Calculated properties

HSE06 run on substitutional Ga on the As site near the interface of HfO2 on GaAs(110), at 1.1 Å into GaAs off interface 1, the GaAs (110) upper face bordering HfO2, with bonds to 3 Ga and 1 Hf (remark: one site in one model; not converged with the cell's size; this method missed its lab check; includes rebonding) finished: position of the vertical 0 → -1 level above the top of the valence band of GaAs = 1.59 eV, lattice relaxation energy following the vertical 0 → -1 transition = 0.60 eV, position of the vertical -1 → 0 level above the top of the valence band of GaAs = 0.38 eV, lattice relaxation energy following the vertical -1 → 0 transition = 0.61 eV, 1D configuration coordinate offset ΔQ, charge states 0/-1 = 18.4 amu^½ Å